Computed values

## reactant complex of the gas-phase insertion TaH3Cp2 + SiF2 → TaH2(SiHF2)Cp2, multiplicity = 1
ωB97X-D3(BJ) results
Ta-H distance (bond that the reaction breaks): 1.82 Å
Ta-H Mayer bond order (bond that the reaction breaks): 0.58
Ta-Si distance (bond that the reaction forms): 3.45 Å
Ta-Si Mayer bond order (bond that the reaction forms): 0.24
Si-H distance (bond that the reaction forms): 1.79 Å
Si-H Mayer bond order (bond that the reaction forms): 0.34